Computed values

m-HfO2, complex of a lutetium-for-hafnium substitution and interstitial copper, charge -1, spin 1/2, about C1 symmetry, nucleus: Hf with 7 O at 2.07 to 2.28 Å and 1 Cu at 2.69 Å, 2.69 Å from the atom with the most spin by PBEsol on HSE06 geometries (remark: hardly checked against measurements for such a metal; this charge is never the stable one; the orbital term is left out, and may be large; the isotropic part lacks core polarization) → isotropic hyperfine coupling constant of ¹⁷⁷Hf 0.22 MHz, ¹⁷⁷Hf dipolar HFC A_dip (A∥ = A_iso + 2A_dip) 3.11 MHz